Simulation summary

Task: estimate the r2SCAN result for As substituting for N (site 2 of 3) in ScIn5N6 in P31m (1 in 18).
Answer: lattice constant a 6.198 Å, lattice constant c 5.761 Å, mean distance from the doped site to its 4 nearest neighbours 2.507 Å and change in volume per atom 3.506 %